Simulation summary

formula; symmetry; theory; remark; E_rel (reference: Pm ordering, 62% unlike pairs) [meV per atom]
In2Ga2P2SbAs; P1, #1; LDA; doubtful: it includes the strain energy of another functional's geometry; 9.640
In4NPAs2; Cm, #8; SCAN; doubtful: it includes the strain energy of another functional's geometry; 15.13